Computed values

| compound | space group | case | method | remark | result |
|---|---|---|---|---|---|
| Hf₂ZrSe₃Te₃ | P3m1 | - | DFT (LDA) | doubtful: it includes the strain energy of another functional's geometry | E_form -1.07 eV atom⁻¹ |
| SnGeSe₂ | Pmc2₁ | V(Sn)⁰, periodic cell with 32 atoms | rev-vdW-DF2 | - | mean radial displacement of the defect's first coordination shell (positive outward) 0.063 Å; displacement d_max of the most displaced host atom 0.269 Å |
| alpha-CaAlF₅ | C2/c | Oᵢ⁰, periodic cell with 28 atoms | HSE06@PBE | - | theoretical widest gap in the density of states around EF 6.207 eV; theoretical gap between the highest occupied and lowest unoccupied levels 6.207 eV |
| Na₃Cl₂I | P3̄m1 | - | PET-OMAD-S+D3(BJ) (machine-learned potential) | - | G_VRH 15.25 GPa; Hill Young's modulus EH 38.32 GPa; stiffness matrix element C11 46.12 GPa; stiffness matrix element C12 15.18 GPa; stiffness matrix element C13 18.66 GPa; stiffness matrix element C33 38.68 GPa |
| B₅N₃As₂ | R3m | - | DFT-PBEsol | - | electronic density of states near the Fermi level (within about 0.4 eV) 0.083 states/eV per atom |
| NbReSi | P-62m | (10-10) surface, 17.8 Å film | DFT-PBE | - | workfunction 4.44 eV |
| 4H-SnS2 | P63mc | - | PET-OMAD-S+D3(BJ) (machine-learned potential) | - | volume 21.1 Å^3/atom |
| scheelite-type YAsO₄ | I4₁/a | Ca(Y), site fraction 1/4 | DFT-r2SCAN | - | length of lattice vector a 5.017 Å; c-axis length 11.29 Å; average bond length at the dopant site (8 nearest neighbors) 2.420 Å; lattice volume change on a per-atom basis 1.272 % |
| Ge5Si3 | P3m1 | neutral Si vacancy (site 1 of 3), 32-atom cell, Ge-rich | RPBE | doubtful: it includes the strain energy of another functional's geometry | formation enthalpy 1.87 eV |
| Ca2CuO2Br2 | - | neutral Br vacancy in a sheet, 28-atom cell | DFT-PBEsol | doubtful | workfunction 4.69 eV |
| BaB₆ | Pm3̄m | Cs(Ba), site fraction 1/4 | DFT-r2SCAN | doubtful | substitution energy E_sub 4.29 eV |
| HfNbC2 | P4/mmm | Ta substituting for Hf, 1 in 8 | DFT-PBEsol | - | substitution energy E_sub 0.53 eV |